Simulation summary

| Crystal | Symmetry | System | Method | Remark | Shortest Al-N distance (among the unstrained crystal's neighbours, at the highest stress) [Å] | Longest Al-N distance (among the unstrained crystal's neighbours, at the highest stress) [Å] | Shortest Al-S distance (among the unstrained crystal's neighbours, at the highest stress) [Å] | Longest Al-S distance (among the unstrained crystal's neighbours, at the highest stress) [Å] |
|---|---|---|---|---|---|---|---|---|
| aluminum nitride | P63mc | ordered alloy with sulfur at a site fraction x = 1/8 on the nitrogen sublattice, wurtzite, charge-neutral Al8N7S supercell, space group P3m1, uniaxial tension along [0001], other stress components relaxed | r2SCAN | run without spin, though a magnetic state lies lower at the highest stress | 1.88 | 2.40 | 2.27 | 2.56 |